DFT (PBE) gives a (001)-oriented surface of δ-titanium nitride (4.2 Å film) (remark: doubtful: it includes the strain energy of another functional's geometry) a surface energy of 1.26 J/m2.

PET-MAD-S 1.6 (machine-learned potential) predicts that a (110)-oriented surface of cubic boron arsenide (15.3 Å film) has a surface energy of 1.61 J/m2.

revTPSS gives a (010)-oriented surface of GaSc$_{2}$N$_{3}$ (No. 71) (8.9 Å film) (remark: doubtful: it includes the strain energy of another functional's geometry) a surface energy of 1.06 J/m2.

SevenNet-0 (machine-learned potential) gives a (11$\bar{2}$0)-oriented surface of NiPtFe (No. 156) (5.3 Å film) a surface energy of 1.71 J/m2.